{"formula": "Ba3IrLaO6", "sg": "R-3c", "xc": "r²SCAN", "bulk modulus [GPa]": 104}
{"formula": "AlCr8V3", "sg": "P3m1", "xc": "r²SCAN", "bulk modulus [GPa]": 231}
{"formula": "SeTa2", "sg": "P4/nmm", "xc": "r2SCAN+rVV10", "bulk modulus [GPa]": 87}
{"formula": "Ba3Ir4Zn4", "sg": "I-43m", "xc": "r²SCAN", "bulk modulus [GPa]": 82}
{"formula": "Zr2CrPd", "sg": "P4/mmm", "xc": "r²SCAN", "bulk modulus [GPa]": 115}
{"formula": "CuMgScSe3", "sg": "P21/m", "xc": "r²SCAN", "bulk modulus [GPa]": 62}
{"formula": "Bi5CaIn2", "sg": "I4/mmm", "xc": "r2SCAN+rVV10", "bulk modulus [GPa]": 49}
{"formula": "Al2Fe2IrPtTi2", "sg": "P-4m2", "xc": "r²SCAN", "bulk modulus [GPa]": 186}
{"formula": "AgCoF5", "sg": "C2/c", "xc": "r2SCAN+U", "bulk modulus [GPa]": 35}
{"formula": "C8H10K2O10", "sg": "P21/c", "xc": "r2SCAN+rVV10", "bulk modulus [GPa]": 29}
{"formula": "Cu3Sc2Y3", "sg": "Immm", "xc": "r²SCAN", "bulk modulus [GPa]": 68}
{"formula": "FeNi5V4", "sg": "P4/mmm", "xc": "r²SCAN", "bulk modulus [GPa]": 217}
{"formula": "Ga2Sb2Zr5", "sg": "Cmce", "xc": "r²SCAN", "bulk modulus [GPa]": 110}
{"formula": "SrAu2SnSe4", "sg": "I222", "xc": "r2SCAN+rVV10", "bulk modulus [GPa]": 31}
{"formula": "Au2SbSn", "sg": "P4/mmm", "xc": "r²SCAN", "bulk modulus [GPa]": 86}
{"formula": "Rb4P21I", "sg": "Cmcm", "xc": "r2SCAN+rVV10", "bulk modulus [GPa]": 20}
{"formula": "Pd2Pt2SeS3", "sg": "P-4m2", "xc": "r²SCAN", "bulk modulus [GPa]": 119}
{"formula": "Y3Ni2Rh7", "sg": "R-3m", "xc": "r²SCAN", "bulk modulus [GPa]": 176}
{"formula": "CaLa2Te4", "sg": "I-42d", "xc": "r2SCAN+rVV10", "bulk modulus [GPa]": 48}
{"formula": "Zr2NiAu", "sg": "Amm2", "xc": "r²SCAN", "bulk modulus [GPa]": 146}
{"formula": "Co2Ga2Mn2NiRh", "sg": "P-4m2", "xc": "r²SCAN", "bulk modulus [GPa]": 178}
{"formula": "krausite (KFe(SO4)2·H2O)", "xc": "r2SCAN+U", "bulk modulus [GPa]": 33}
{"formula": "LaN2Zr", "sg": "R-3m", "xc": "r²SCAN", "bulk modulus [GPa]": 189}
{"formula": "Ge3La2NiRh4", "sg": "P-4m2", "xc": "r²SCAN", "bulk modulus [GPa]": 142}